Computed values

crystal; space group; case; expt.; method; remark; result
MgZn4; C2/m; neutral Mg vacancy, 30-atom cell; -; N12; -; density of states N(E) averaged over approximately EF ± 0.4 eV 0.324 states/eV per atom
LaY4; R-3m; (0001) facet, d_slab = 14.4 Å; -; PBEsol; -; work function 3.28 eV
Nb2W3Mo4; P-3m1; (11-20) surface, 6.7 Å film; -; HSEsol; doubtful: it includes the strain energy of another functional's geometry; specific surface energy 3.64 J m⁻²
LiCaUF8; I-4; Ti substituting for U, 1 in 4; -; TM; -; "total magnetic moment per cell 2 Bohr magnetons; highest spin moment of any atom 0.788 Bohr magnetons"
Mn3Ir; Pm-3m; -; -; v2-sregTM; doubtful; total magnetic moment per atom 0.68 μB per atom
V7Fe6; R-3m; (10-11) facet, d_slab = 4.0 Å; -; PBEsol+SOC; doubtful; total magnetic moment per atom 1.03 μB per atom
Ag2CdGeSe3Te; Cm; -; -; HISS; -; effective mass of electrons 0.12 mₑ
ZrTiN; C2/m; (001) surface, 14.8 Å film; -; r2SCAN; -; specific surface energy 1.84 J m⁻²
Ga2S2Te; R-3m; sheet, 2 layers; -; r2SCAN+D3(BJ); -; density of states N(E) averaged over approximately EF ± 0.2 eV 0.217 states/eV per atom
AgCu; R-3m; (11-20) facet, d_slab = 6.9 Å; -; rMS-RPBEl; doubtful; density of states N(E) averaged over approximately EF ± 0.2 eV 0.285 states/eV per atom
Y3Ge2Si2; C2/m; (0 0 1) facet, d_slab = 20.0 Å; -; HSEsol; -; density of states N(E) averaged over approximately EF ± 0.2 eV 0.355 states/eV per atom
NbMo7; R-3m; point defect Ta_Nb, 1-in-4 replacement; -; r2SCAN; -; density of states N(E) averaged over approximately EF ± 0.4 eV 0.509 states/eV per atom
Ta2Nb4CN5; C2/m; (100) surface, 16.9 Å film; -; r2SCAN; -; computed Eg 0.00 eV
La2Y3Bi4Sb; Imm2; -; -; r2SCAN; -; formation energy -1.25 eV atom⁻¹
VPt3S4Se4; -; freestanding sheet; -; HISS; doubtful; E_vac − E_CBM 5.10 eV
NiAs-type SnCu; P63/mmc; -; a = 4.198, c = 5.096 Å (NiAs type); r2SCAN; -; "lattice parameter along the a axis 4.138 Å; c-axis lattice parameter 5.012 Å; ρ 8.142 g/cm^3; average nearest-neighbour interatomic distance 2.602 Å; Cu–neighbour distance averaged over the 8 closest atoms 2.650 Å"
RbAgPtF6; P312; -; -; mBJ; -; computed gap between the highest occupied and lowest unoccupied levels 2.675 eV
ZnSn4; Ccce; -; -; PBEsol; -; computed Eg 0.00 eV
Hf2Mo3Ge4; P21/c; -; -; HSE06; -; density of states N(E) averaged over approximately EF ± 0.4 eV 0.489 states/eV per atom
FeBi2F8; C2/m; -; -; WC; -; highest spin moment of any atom 3.518 Bohr magnetons
MgPbSe2; R3m; (11-20) facet, d_slab = 8.0 Å; -; r2SCAN; -; E_vac − E_CBM 2.95 eV
MgHf2In3; Cmmm; -; -; r2SCAN+SOC; -; density of states N(E) averaged over approximately EF ± 0.2 eV 0.349 states/eV per atom
NiCu2Al2; -; (0001) film, about 10 Å thick (on the ordered crystal's own axes), with Mn for the outermost Al; -; WC; -; "density of states N(E) averaged over approximately EF ± 0.2 eV 0.951 states/eV per atom; spin polarization P close to the Fermi level -27.38 %; highest spin moment of any atom 3.470 Bohr magnetons"
In5AlP5As; Cm; point defect Al_In (q = 0) (site 5 of 5), 36-atom supercell, referenced to the pure elements; -; HSE06; -; defect formation energy -0.63 eV
Hf2ZrW3N6; P3; -; -; PBEsol; -; formation energy -1.20 eV atom⁻¹
Nb2Ni3Si; R-3m; point defect V_Nb (q = 0), 24-atom supercell, referenced to the pure elements; -; MS-B86bl; doubtful: it includes the strain energy of another functional's geometry; defect formation energy 2.42 eV
RhPdIn2; P4/mmm; Sn substituting for In, 1 in 16; -; LAK; doubtful: it includes the strain energy of another functional's geometry; substitution energy E_sub 0.59 eV
alpha-MnMoO4; -; point defect Al_Mn (site 2 of 2), 25% Al doping; -; HSE06; not the ground state; "computed maximum gap around the Fermi energy 1.247 eV; computed gap between the highest occupied and lowest unoccupied levels 1.167 eV; total magnetic moment per cell 16 Bohr magnetons; highest spin moment of any atom 4.533 Bohr magnetons"
Ti2PtNiAl2; P-6m2; (11-20) facet, d_slab = 6.5 Å; -; EAM (force field); -; specific surface energy 1.30 J m⁻²
K2Pd3Te4; Fmmm; (0 0 1) facet, d_slab = 13.5 Å; -; HSE06; -; computed direct band gap 1.148 eV
MnCr2O8; P-3; -; -; r2SCAN+rVV10; -; "lattice parameter along the a axis 4.978 Å; c-axis lattice parameter 6.589 Å; ρ 3.369 g/cm^3; average nearest-neighbour interatomic distance 1.650 Å; average layer spacing d_avg 6.589 Å"
ThP2S6; P42/m; point defect V_P (q = 0), 36 atoms per supercell; -; PBEsol; -; "total magnetic moment per cell 1 Bohr magnetons; highest spin moment of any atom 0.225 Bohr magnetons"